DFT results

At the harmonic transition-state theory on optB88-vdW//rev-vdW-DF2 level, the reaction Hf(CH3O)(MeCp)* → Hf(MeCp)* + CH3O* on Hf/N-terminated HfN(100) (remark: the same calculation in rev-vdW-DF2 missed its lab check on barriers) shows a log10 of the forward rate constant in s⁻¹ at 200 °C of -4.8, a log10 of the forward rate constant in s⁻¹ at 300 °C of -1.7, a log10 of the forward rate constant in s⁻¹ at 400 °C of 0.4 and a common logarithm of the rate constant of the back reaction in s⁻¹ per site, at 300 °C and unit coverages of 6.1.
At the harmonic transition-state theory on optB88-vdW//rev-vdW-DF2 level, the surface step Si₂H₆* + I* → SiH₃SiH₂* + HI* on the Mo/Si-terminated (110) surface of tetragonal MoSi₂ (remark: the same calculation in rev-vdW-DF2 missed its lab check on barriers; an adsorbate has partly split) shows a 200 °C forward rate constant per site at unit coverages, log10(k/s⁻¹) of 1.4, a 300 °C forward rate constant per site at unit coverages, log10(k/s⁻¹) of 3.4, a 400 °C forward rate constant per site at unit coverages, log10(k/s⁻¹) of 4.8 and a common logarithm of the rate constant of the back reaction in s⁻¹ per site, at 300 °C and unit coverages of 11.4.
At the harmonic transition-state theory on r2SCAN+rVV10//rev-vdW-DF2 level, the reaction C2H6* → 2 CH3* on Al/Cu-terminated θ-CuAl2(101) (remark: the same calculation in rev-vdW-DF2 missed its lab check on barriers) shows a log10 of the forward rate constant in s⁻¹ at 200 °C of -10.3, a log10 of the forward rate constant in s⁻¹ at 300 °C of -6.3, a log10 of the forward rate constant in s⁻¹ at 400 °C of -3.4, a common logarithm of the rate constant of the back reaction in s⁻¹ per site, at 300 °C and unit coverages of -9.0 and a log10 of the reaction probability per gas-surface collision at 300 °C of -18.4.
According to harmonic transition-state theory on r2SCAN+rVV10//rev-vdW-DF2, the elementary step ScI₃* → ScI₂* + I* on Al₃Sc(111) (Al/Sc termination, Sc precoverage 10.3 nm⁻²) (simulation cell of 1.16 nm² in the surface plane) (remark: the same calculation in rev-vdW-DF2 missed its lab check on clean surfaces' barriers; an adsorbed state may be short-lived; it may split as it lands; the saddle has no imaginary mode on a rigid slab; may be too fast, as any rise to the separated fragments isn't counted) has a log10 of the forward rate constant in s⁻¹ at 200 °C of 13.0, a log10 of the forward rate constant in s⁻¹ at 300 °C of 13.1 and a log10 of the forward rate constant in s⁻¹ at 400 °C of 13.1.
According to harmonic transition-state theory on rev-vdW-DF2, CHC* → C2* + H* over the clean Al-terminated D023-ZrAl₃(110) surface (remark: this method missed its lab check on barriers) has a log10 of the forward rate constant in s⁻¹ at 200 °C of 5.0, a log10 of the forward rate constant in s⁻¹ at 300 °C of 6.5, a log10 of the forward rate constant in s⁻¹ at 400 °C of 7.5 and a common logarithm of the rate constant of the back reaction in s⁻¹ per site, at 300 °C and unit coverages of 8.3.
According to harmonic transition-state theory on RPBE//rev-vdW-DF2, the reaction (Cp)* → cyclo[CCHCHCHCH]* + H* on Si-terminated MnP-type RhSi(011) (axes b < a < c) precovered with 12.6 Si per nm² (simulation cell of 1.58 nm² in the surface plane) (remark: the surface itself rearranges; the barrier may be too high, as the path starts above the reactants' lowest state; the search may have missed a lower arrangement of the layer) has a log10 of the forward rate constant in s⁻¹ at 200 °C of 1.7, a log10 of the forward rate constant in s⁻¹ at 300 °C of 3.8, a log10 of the forward rate constant in s⁻¹ at 400 °C of 5.4 and a common logarithm of the rate constant of the back reaction in s⁻¹ per site, at 300 °C and unit coverages of -0.8.
According to harmonic transition-state theory on rev-vdW-DF2, the AlH₃Cl* + RuCl₃* → RuHCl₃* + AlH₂Cl* step on the (110) surface of RuAl with mixed Al/Ru termination (remark: this method missed its lab check on barriers; the path may rise further; only an estimate, as no saddle converged) has a 200 °C forward rate constant per site at unit coverages, log10(k/s⁻¹) of 11.2, a 300 °C forward rate constant per site at unit coverages, log10(k/s⁻¹) of 11.5, a 400 °C forward rate constant per site at unit coverages, log10(k/s⁻¹) of 11.7 and a common logarithm of the rate constant of the back reaction in s⁻¹ per site, at 300 °C and unit coverages of 0.6.
At the harmonic transition-state theory on r2SCAN+rVV10//rev-vdW-DF2 level, the surface reaction TaF(a) → Ta(a) + F(a) over Al-terminated Al₃Ta(110) precovered by F at 8.6 per nm² (simulation cell of 1.4 nm² in the surface plane) (remark: the same calculation in rev-vdW-DF2 missed its lab check on clean surfaces' barriers; the surface itself rearranges; the layer rearranges into a higher form than its reference, and a lower one may exist; the barrier may be too high, as the path starts above the reactants' lowest state; the saddle has no imaginary mode on a rigid slab; may be too fast, as any rise to the separated fragments isn't counted) shows a log10 of the forward rate constant in s⁻¹ at 200 °C of -10.5, a log10 of the forward rate constant in s⁻¹ at 300 °C of -6.5 and a log10 of the forward rate constant in s⁻¹ at 400 °C of -3.7.
According to harmonic transition-state theory on RPBE//rev-vdW-DF2, Mo(PF₃)₆* dissociation to Mo(PF₃)₅* + PF₃* on β-Mo₂N(001) (Mo/N termination) (remark: a lower path, on which other bonds change too, may exist; only an estimate, as no saddle converged; further bonds break past the saddle; the reactant is unbound in this method, so this means little) has a log10 of the forward rate constant in s⁻¹ at 200 °C of -8.2, a log10 of the forward rate constant in s⁻¹ at 300 °C of -4.7 and a log10 of the forward rate constant in s⁻¹ at 400 °C of -2.3.
At the harmonic transition-state theory on optB88-vdW//rev-vdW-DF2 level, the reaction Hdmap* → dmap* + H* on Al-terminated Ni2Al3(10-11) (Hdmap: 1-dimethylamino-2-propanol, dmap: 1-dimethylamino-2-propoxide) (remark: the same calculation in rev-vdW-DF2 missed its lab check on barriers) shows a log10 of the forward rate constant in s⁻¹ at 200 °C of 12.6, a log10 of the forward rate constant in s⁻¹ at 300 °C of 12.7, a log10 of the forward rate constant in s⁻¹ at 400 °C of 12.7, a common logarithm of the rate constant of the back reaction in s⁻¹ per site, at 300 °C and unit coverages of -4.4 and a log10 of the reaction probability per gas-surface collision at 300 °C of 0.0.
At the harmonic transition-state theory on RPBE//rev-vdW-DF2 level, the reaction Ni(Cp)* → Ni* + (Cp)* on Ni/Si-terminated NiSi(010) (axes b < a < c) shows a log10 of the forward rate constant in s⁻¹ at 200 °C of 4.6, a log10 of the forward rate constant in s⁻¹ at 300 °C of 6.0, a log10 of the forward rate constant in s⁻¹ at 400 °C of 7.0 and a common logarithm of the rate constant of the back reaction in s⁻¹ per site, at 300 °C and unit coverages of 5.0.
According to harmonic transition-state theory on RPBE//rev-vdW-DF2, the reaction AlI3* → AlI2* + I* on Al-terminated Al3Ti(110) precovered with 8.6 CH3 per nm² (1.4 nm² cell) (remark: the layer has a lower arrangement that the search missed; the layer is metastable; only an estimate, as no saddle converged; may be too fast, as any rise to the separated fragments isn't counted; the reactant is unbound in this method, so this means little) has a log10 of the forward rate constant in s⁻¹ at 200 °C of -32.0, a log10 of the forward rate constant in s⁻¹ at 300 °C of -24.2 and a log10 of the forward rate constant in s⁻¹ at 400 °C of -18.7.
At the harmonic transition-state theory on optB88-vdW//rev-vdW-DF2 level, the reaction AlH(N(CH3)3)* → Al(N(CH3)3)* + H* on Al/Cu-terminated η2-CuAl(001) (axes b < c < a) (remark: the same calculation in rev-vdW-DF2 missed its lab check on barriers) shows a log10 of the forward rate constant in s⁻¹ at 200 °C of 6.5, a log10 of the forward rate constant in s⁻¹ at 300 °C of 7.7, a log10 of the forward rate constant in s⁻¹ at 400 °C of 8.6 and a common logarithm of the rate constant of the back reaction in s⁻¹ per site, at 300 °C and unit coverages of 8.3.
At the harmonic transition-state theory on RPBE//rev-vdW-DF2 level, the reaction Si3H8* → SiH3SiH2SiH2* + H* on Si-terminated IrSi(011) (axes b < a < c) precovered with 2.5 CH2CHCH2 per nm² (1.57 nm² cell) (remark: it may split as it lands; the saddle has no imaginary mode on a rigid slab; the layer rearranges into a higher form than its reference, and a lower one may exist; the saddle is mainly another motion than the bond's breaking; the reactant is unbound in this method, so this means little) shows a log10 of the forward rate constant in s⁻¹ at 200 °C of 4.0, a log10 of the forward rate constant in s⁻¹ at 300 °C of 5.5 and a log10 of the forward rate constant in s⁻¹ at 400 °C of 6.5.
At the harmonic transition-state theory on RPBE//rev-vdW-DF2 level, the surface step Si₂H₆* + F* → SiH₃SiH₂* + HF* on an Ru(0001) slab carrying 11.8 preadsorbed F atoms per nm² (simulation cell of 1.02 nm² in the surface plane) (remark: it may split as it lands; only an estimate, as no saddle converged) shows a 200 °C forward rate constant per site at unit coverages, log10(k/s⁻¹) of 1.0, a 300 °C forward rate constant per site at unit coverages, log10(k/s⁻¹) of 3.1 and a 400 °C forward rate constant per site at unit coverages, log10(k/s⁻¹) of 4.6.
At the harmonic transition-state theory on optB88-vdW//rev-vdW-DF2 level, the reaction Rh(CH2CHCH2)(CO)2* + O* → Rh(CH2CHCH)(CO)2* + OH* on Rh(111) precovered with 7.9 O per nm² (1.01 nm² cell) (remark: the same calculation in rev-vdW-DF2 missed its lab check on clean surfaces' barriers; the layer rearranges into a higher form than its reference, and a lower one may exist; the search may have missed a lower arrangement of the layer; may be too fast, as any rise to the separated fragments isn't counted) shows a 200 °C forward rate constant per site at unit coverages, log10(k/s⁻¹) of -3.4, a 300 °C forward rate constant per site at unit coverages, log10(k/s⁻¹) of -0.5 and a 400 °C forward rate constant per site at unit coverages, log10(k/s⁻¹) of 1.5.
According to harmonic transition-state theory on rev-vdW-DF2, SiH₄* → SiH₃* + H* on Cl-precovered, Si-terminated NbSi₂(101̄2) (9.1 Cl/nm²) (simulation cell of 1.53 nm² in the surface plane) (remark: this method missed its lab check on clean surfaces' barriers; the surface itself rearranges; an adsorbed state may be short-lived; the layer has a lower arrangement that the search missed; the layer rearranges into a higher form than its reference, and a lower one may exist; the search may have missed a lower arrangement of the layer; may include a further rebuilding of the surface; the barrier may be far too high, as the top wasn't joined to the reactant; no saddle, as the path falls straight to the products) has a log10 of the forward rate constant in s⁻¹ at 200 °C of 6.5, a log10 of the forward rate constant in s⁻¹ at 300 °C of 7.1 and a log10 of the forward rate constant in s⁻¹ at 400 °C of 7.5.
According to harmonic transition-state theory on rev-vdW-DF2, the reaction Mo(C6H6)2* + O* → Mo(cyclo[CCHCHCHCHCH])(C6H6)* + OH* on Mo(110) precovered with 9.1 O per nm² (1.75 nm² cell) (remark: this method missed its lab check on clean surfaces' barriers; the barrier may be far too high, as the path may not begin at the reactant's lowest pose; may be too fast, as any rise to the separated fragments isn't counted) has a 200 °C forward rate constant per site at unit coverages, log10(k/s⁻¹) of -2.4, a 300 °C forward rate constant per site at unit coverages, log10(k/s⁻¹) of 0.2 and a 400 °C forward rate constant per site at unit coverages, log10(k/s⁻¹) of 2.1.
At the harmonic transition-state theory on RPBE//rev-vdW-DF2 level, the reaction Pt(CH2CHCH2)2* → Pt(CH2CHCH2)* + CH2CHCH2* on Si-terminated PtSi(011) (axes b < a < c) precovered with 15.8 Si per nm² (simulation cell of 1.58 nm² in the surface plane) (remark: the surface itself rearranges; the barrier may be far too high, as the path may not begin at the reactant's lowest pose; the search may have missed a lower arrangement of the layer; may be too fast, as any rise to the separated fragments isn't counted) shows a log10 of the forward rate constant in s⁻¹ at 200 °C of 3.4, a log10 of the forward rate constant in s⁻¹ at 300 °C of 4.9 and a log10 of the forward rate constant in s⁻¹ at 400 °C of 6.0.
At the harmonic transition-state theory on r2SCAN+rVV10//rev-vdW-DF2 level, the dissociation of adsorbed O₃ into adsorbed O₂ and O on Ir(111) at an EtCp precoverage of 1.2 nm⁻² (simulation cell of 1.61 nm² in the surface plane) (remark: the same calculation in rev-vdW-DF2 missed its lab check on clean surfaces' barriers; an adsorbed state may be short-lived; it may split as it lands; no saddle, as the path falls straight to the products) shows a log10 of the forward rate constant in s⁻¹ at 200 °C of 11.8, a log10 of the forward rate constant in s⁻¹ at 300 °C of 11.9 and a log10 of the forward rate constant in s⁻¹ at 400 °C of 12.0.
At the harmonic transition-state theory on RPBE//rev-vdW-DF2 level, bond cleavage in SiCl₂CH₃* to yield CH₃* and SiCl₂* on the Si-terminated HfSi(210) slab (bulk cell with b < c < a) shows a log10 of the forward rate constant in s⁻¹ at 200 °C of -0.6, a log10 of the forward rate constant in s⁻¹ at 300 °C of 1.8, a log10 of the forward rate constant in s⁻¹ at 400 °C of 3.5 and a common logarithm of the rate constant of the back reaction in s⁻¹ per site, at 300 °C and unit coverages of 11.6.
According to harmonic transition-state theory on r2SCAN+rVV10//rev-vdW-DF2, the reaction Al(CH3)2Cl* → Al(CH3)Cl* + CH3* on Al-terminated γ-TiAl(110) precovered with 8.8 CH3 per nm² (1.37 nm² cell) (remark: the same calculation in rev-vdW-DF2 missed its lab check on clean surfaces' barriers; the surface itself rearranges; the layer rearranges into a lower form than its reference; an adsorbed state may be short-lived; the layer has a lower arrangement that the search missed; the barrier may be too high, as the path starts above the reactants' lowest state; the saddle has no imaginary mode on a rigid slab; counts from the reactant's rearranged layer; the top may be too high, as its layer is in a higher form than the reactant's; the search may have missed a lower arrangement of the layer; may include a further rebuilding of the surface; the layer is metastable; DFT didn't follow the whole path; the slab's lower magnetic state isn't used; may be too fast, as any rise to the separated fragments isn't counted) has a log10 of the forward rate constant in s⁻¹ at 200 °C of 7.7, a log10 of the forward rate constant in s⁻¹ at 300 °C of 8.5 and a log10 of the forward rate constant in s⁻¹ at 400 °C of 9.0.
At the harmonic transition-state theory on RPBE//rev-vdW-DF2 level, the reaction MoOBr* → MoO* + Br* on Si-terminated Mo5Si3(110) (remark: the barrier may be too low, as DFT didn't follow the whole path) shows a log10 of the forward rate constant in s⁻¹ at 200 °C of 4.2, a log10 of the forward rate constant in s⁻¹ at 300 °C of 5.7, a log10 of the forward rate constant in s⁻¹ at 400 °C of 6.9 and a common logarithm of the rate constant of the back reaction in s⁻¹ per site, at 300 °C and unit coverages of 3.7.
According to harmonic transition-state theory on optB88-vdW//rev-vdW-DF2, the AlH(a) → Al(a) + H(a) dissociation step on the Ni(111) facet (remark: the same calculation in rev-vdW-DF2 missed its lab check on barriers; the saddle is mainly another motion than the bond's breaking) has a log10 of the forward rate constant in s⁻¹ at 200 °C of 5.2, a log10 of the forward rate constant in s⁻¹ at 300 °C of 6.5, a log10 of the forward rate constant in s⁻¹ at 400 °C of 7.5 and a common logarithm of the rate constant of the back reaction in s⁻¹ per site, at 300 °C and unit coverages of 6.3.
According to harmonic transition-state theory on r2SCAN+rVV10//rev-vdW-DF2, splitting of CH₃CH(CH₃)NCC* into CH₃CH(CH₃)N* + C2* on the mixed cobalt/silicon-terminated CoSi₂(110) surface (remark: the same calculation in rev-vdW-DF2 missed its lab check on barriers) has a log10 of the forward rate constant in s⁻¹ at 200 °C of 7.8, a log10 of the forward rate constant in s⁻¹ at 300 °C of 8.8, a log10 of the forward rate constant in s⁻¹ at 400 °C of 9.5 and a common logarithm of the rate constant of the back reaction in s⁻¹ per site, at 300 °C and unit coverages of 2.7.
According to harmonic transition-state theory on optB88-vdW//rev-vdW-DF2, the reaction MeCpH* → (MeCp)* + H* on Si-terminated ZrSi2(021) (axes c < a < b) (MeCpH: 1-methylcyclopentadiene) (remark: the same calculation in rev-vdW-DF2 missed its lab check on barriers) has a log10 of the forward rate constant in s⁻¹ at 200 °C of 7.0, a log10 of the forward rate constant in s⁻¹ at 300 °C of 8.2, a log10 of the forward rate constant in s⁻¹ at 400 °C of 9.1, a common logarithm of the rate constant of the back reaction in s⁻¹ per site, at 300 °C and unit coverages of 4.8 and a log10 of the reaction probability per gas-surface collision at 300 °C of 0.0.
According to harmonic transition-state theory on RPBE//rev-vdW-DF2, the reaction MoOCl₄* → MoCl₄* + O* on Si-terminated Mo₃Si(110) precovered with 3.0 N(CH₃)₂ per nm² (simulation cell of 1.35 nm² in the surface plane) (remark: the barrier may be too high, as the path starts above the reactants' lowest state; the saddle has no imaginary mode on a rigid slab; the layer rearranges into a higher form than its reference, and a lower one may exist; may be too fast, as any rise to the separated fragments isn't counted) has a log10 of the forward rate constant in s⁻¹ at 200 °C of 6.0, a log10 of the forward rate constant in s⁻¹ at 300 °C of 7.2, a log10 of the forward rate constant in s⁻¹ at 400 °C of 8.1 and a log10 of the unblocked reaction probability per gas-surface encounter at 300 °C (no blocking by the layer) of -4.7.
At the harmonic transition-state theory on rev-vdW-DF2 level, the surface step Ni(CO)(ads) → Ni(ads) + CO(ads) on NiAl(100) with Al termination (remark: this method missed its lab check on barriers; the barrier may be too low, as DFT didn't follow the whole path) shows a log10 of the forward rate constant in s⁻¹ at 200 °C of 1.2, a log10 of the forward rate constant in s⁻¹ at 300 °C of 3.2, a log10 of the forward rate constant in s⁻¹ at 400 °C of 4.7 and a common logarithm of the rate constant of the back reaction in s⁻¹ per site, at 300 °C and unit coverages of 6.1.
At the harmonic transition-state theory on RPBE//rev-vdW-DF2 level, the surface reaction NH₃(ads) + F(ads) → NH₂(ads) + HF(ads) on Si/Ti-terminated Ti₅Si₃(0001) (remark: the program warned about an electronic state) shows a 200 °C forward rate constant per site at unit coverages, log10(k/s⁻¹) of -7.9, a 300 °C forward rate constant per site at unit coverages, log10(k/s⁻¹) of -4.1, a 400 °C forward rate constant per site at unit coverages, log10(k/s⁻¹) of -1.4 and a common logarithm of the rate constant of the back reaction in s⁻¹ per site, at 300 °C and unit coverages of 9.5.
According to harmonic transition-state theory on optB88-vdW//rev-vdW-DF2, the reaction NH* → H* + N* on Al/Co-terminated CoAl(110) precovered with 6.6 AlCl per nm² (simulation cell of 0.91 nm² in the surface plane) (remark: the same calculation in rev-vdW-DF2 missed its lab check on clean surfaces' barriers; the barrier may be too high, as the path starts above the reactants' lowest state; the layer rearranges into a higher form than its reference, and a lower one may exist) has a log10 of the forward rate constant in s⁻¹ at 200 °C of -4.4, a log10 of the forward rate constant in s⁻¹ at 300 °C of -1.2, a log10 of the forward rate constant in s⁻¹ at 400 °C of 1.0 and a common logarithm of the rate constant of the back reaction in s⁻¹ per site, at 300 °C and unit coverages of -1.6.
At the harmonic transition-state theory on rev-vdW-DF2 level, the reaction Co(iPr-amd)2* → Co(CH3CH(CH2)NC(CH3)NCH(CH3)CH3)(iPr-amd)* + H* on Co/Si-terminated CoSi(100) precovered with 2.6 CH3 per nm² (1.56 nm² cell, iPr-amd: N,N'-diisopropylacetamidinate) (remark: this method missed its lab check on clean surfaces' barriers; a bond is so stretched that an adsorbate may be little more than its pieces; may be too fast, as any rise to the separated fragments isn't counted) shows a log10 of the forward rate constant in s⁻¹ at 200 °C of 3.7, a log10 of the forward rate constant in s⁻¹ at 300 °C of 5.4 and a log10 of the forward rate constant in s⁻¹ at 400 °C of 6.6.
At the harmonic transition-state theory on RPBE//rev-vdW-DF2 level, the reaction WOCl4* → WCl4* + O* on Si-terminated tetragonal WSi2(112) precovered with 7.2 H per nm² (1.24 nm² cell) (remark: the layer rearranges into a higher form than its reference, and a lower one may exist; DFT didn't follow the whole path; may be too fast, as any rise to the separated fragments isn't counted; the reactant is unbound in this method, so this means little) shows a log10 of the forward rate constant in s⁻¹ at 200 °C of 0.2, a log10 of the forward rate constant in s⁻¹ at 300 °C of 2.5 and a log10 of the forward rate constant in s⁻¹ at 400 °C of 4.1.